Simulation summary

Ag₂F(01-11) [P-3m1] deposited on Al(100) [Fm-3m] by r2SCAN+rVV10 => W_sep 2.05 J m⁻², shortest interatomic distance across the interface 1.75 Å, Φ(Ag₂F) − Φ(Al) 0.456 eV